- AgCdInSe3 in Cm, conduction-band electrons: r2SCAN with spin–orbit coupling (remark: The undoped crystal's own electrons and holes change the coefficient by 10 μV/K or more up to 10¹⁸ per cm³ at 600 K and up to 10¹⁹ at 900 K, and the second set's often at heavier doping and lower temperature too. Those values hang on the gap, and on giving electrons and holes the same relaxation time. r2SCAN usually makes a gap too narrow. HSE06 gives these bands a gap of 0.71 eV) thermopower S with 1e+18 carriers/cm³ at room temperature -160 μV/K, thermopower S with 1e+19 carriers/cm³ at room temperature -56 μV/K
- MgTa2N4 in Cmcm, conduction-band electrons: HSE06 with spin–orbit coupling thermopower S with 1e+18 carriers/cm³ at room temperature -476 μV/K, thermopower S with 1e+19 carriers/cm³ at room temperature -280 μV/K, thermopower S with 1e+20 carriers/cm³ at room temperature -107 μV/K, thermopower S with 1e+21 carriers/cm³ at room temperature -30 μV/K
- SbTeSe in C2/m, holes: HSE06 with spin–orbit coupling thermopower S with 1e+18 carriers/cm³ at room temperature 399 μV/K, thermopower S with 1e+19 carriers/cm³ at room temperature 242 μV/K, thermopower S with 1e+20 carriers/cm³ at room temperature 145 μV/K, thermopower S with 1e+21 carriers/cm³ at room temperature 63 μV/K
- MgZrPt2Sb2 in I-42d, conduction-band electrons: r2SCAN with spin–orbit coupling (remark: The undoped crystal's own electrons and holes change the coefficient by 10 μV/K or more up to 10¹⁸ per cm³ at 600 K and up to 10¹⁹ at 900 K, and the second set's often at heavier doping and lower temperature too. Those values, of which some even have their sign reversed, hang on the gap, and on giving electrons and holes the same relaxation time. HSE06 gives these bands a gap of 0.46 eV) thermopower S with 1e+18 carriers/cm³ at room temperature -232 μV/K, thermopower S with 1e+19 carriers/cm³ at room temperature -97 μV/K, thermopower S with 1e+20 carriers/cm³ at room temperature -50 μV/K, thermopower S with 1e+21 carriers/cm³ at room temperature -59 μV/K
- ordered Ba0.75Sr0.25O in Pm-3m, positive charge carriers (holes): r2SCAN with spin–orbit coupling thermopower S with 1e+18 carriers/cm³ at room temperature 604 μV/K, thermopower S with 1e+19 carriers/cm³ at room temperature 410 μV/K, thermopower S with 1e+20 carriers/cm³ at room temperature 240 μV/K, thermopower S with 1e+21 carriers/cm³ at room temperature 116 μV/K
- potassium aurate(III) (KAuO2) in Pmmm, conduction-band electrons: r2SCAN with spin–orbit coupling thermopower S with 1e+18 carriers/cm³ at room temperature -564 μV/K, thermopower S with 1e+19 carriers/cm³ at room temperature -367 μV/K, thermopower S with 1e+20 carriers/cm³ at room temperature -182 μV/K, thermopower S with 1e+21 carriers/cm³ at room temperature -63 μV/K
- Ca2Hf3O8 in C2/m, conduction-band electrons: r2SCAN with spin–orbit coupling thermopower S with 1e+18 carriers/cm³ at room temperature -510 μV/K, thermopower S with 1e+19 carriers/cm³ at room temperature -314 μV/K, thermopower S with 1e+20 carriers/cm³ at room temperature -138 μV/K, thermopower S with 1e+21 carriers/cm³ at room temperature -53 μV/K
- Sc2O2S in P63/mmc, holes: HSE06 with spin–orbit coupling thermopower S with 1e+18 carriers/cm³ at room temperature 563 μV/K, thermopower S with 1e+19 carriers/cm³ at room temperature 368 μV/K, thermopower S with 1e+20 carriers/cm³ at room temperature 192 μV/K, thermopower S with 1e+21 carriers/cm³ at room temperature 62 μV/K